Calculated properties

Crystal & Symmetry & System & Method & Result \\
\hline
4H-elemental silver & P6$_{3}$/mmc & - & MACE-MPA-0 (machine-learned potential) & minimum optical phonon frequency ω$_{min}$ at the Γ point (imaginary modes negative) 45.79 cm^-1 \\
zinc-blende indium(III) nitride & - & -4.5% biaxial strain in the (110) plane & vdW-DF3-opt1 & minimum optical phonon frequency ω$_{min}$ at the Γ point (imaginary modes negative) 468.2 cm^-1 \\
AgNi$_{3}$N & Pm$\bar{3}$m & -3% biaxial strain in the (001) plane & GGA-PBEsol & minimum optical phonon frequency ω$_{min}$ at the Γ point (imaginary modes negative) 121.7 cm^-1 \\
In$_{2}$MgSeS$_{3}$ & P1 & +3.6% uniaxial strain along [100] & r²SCAN & minimum optical phonon frequency ω$_{min}$ at the Γ point (imaginary modes negative) 77.93 cm^-1; mean high-frequency relative permittivity 5.051; long-wavelength index of refraction (isotropic average) 2.247 \\
Al$_{3}$PtWTi & Amm2 & -3% uniaxial strain along [010] & PET-MAD-S 1.6 (machine-learned potential) & minimum optical phonon frequency ω$_{min}$ at the Γ point (imaginary modes negative) 102.9 cm^-1 \\
BeSr$_{3}$N$_{2}$O & P4/mmm & - & r²SCAN & minimum optical phonon frequency ω$_{min}$ at the Γ point (imaginary modes negative) 81.17 cm^-1 \\
Mg$_{2}$SrH$_{6}$ & P$\bar{3}$1m & -0.75% biaxial strain in the (11-20) plane & r²SCAN & minimum optical phonon frequency ω$_{min}$ at the Γ point (imaginary modes negative) 102.0 cm^-1 \\
Hg$_{4}$Zn$_{2}$STe$_{5}$ & P3m1 & - & GGA-PBEsol & minimum optical phonon frequency ω$_{min}$ at the Γ point (imaginary modes negative) 15.63 cm^-1 \\
InHBr$_{2}$ & P6$_{3}$/mmc & - & r²SCAN+D3(BJ) & minimum optical phonon frequency ω$_{min}$ at the Γ point (imaginary modes negative) 14.88 cm^-1 \\
TiSr$_{6}$O$_{8}$ & Fm$\bar{3}$m & - & PET-OMAD-S (machine-learned potential) & minimum optical phonon frequency ω$_{min}$ at the Γ point (imaginary modes negative) 71.64 cm^-1; isotropic average of the lattice thermal conductivity tensor at room temperature 3.865 W/m·K; average lattice thermal conductivity of the isotopically pure crystal at room temperature 3.873 W/m·K \\
MoPdNi2Ge2 & P4mm & - & SevenNet-0 (machine-learned potential) & minimum optical phonon frequency ω$_{min}$ at the Γ point (imaginary modes negative) 54.60 cm^-1 \\
HgZn2S2Se & Imm2 & - & PET-OMat-S (machine-learned potential) & minimum optical phonon frequency ω$_{min}$ at the Γ point (imaginary modes negative) 33.26 cm^-1; isotropic average of the lattice thermal conductivity tensor at room temperature 1.877 W/m·K; average lattice thermal conductivity of the isotopically pure crystal at room temperature 1.910 W/m·K \\
ZrHfCo$_{4}$Si$_{4}$ & Cmmm & - & GGA-PBEsol & minimum optical phonon frequency ω$_{min}$ at the Γ point (imaginary modes negative) 114.5 cm^-1; electron-phonon mass enhancement parameter λ 0.211; electronic mean free path ℓ at room temperature 10.49 nm \\
NiPdAg$_{3}$ & P2/m & at 16 GPa & GGA-PBEsol & minimum optical phonon frequency ω$_{min}$ at the Γ point (imaginary modes negative) 63.77 cm^-1 \\
TiNiCuAl & F-43m & at 12 GPa & HSE & minimum optical phonon frequency ω$_{min}$ at the Γ point (imaginary modes negative) 156.0 cm^-1 \\
LaCoSi2 & Cmcm & - & SevenNet-0 (machine-learned potential) & minimum optical phonon frequency ω$_{min}$ at the Γ point (imaginary modes negative) 74.92 cm^-1 \\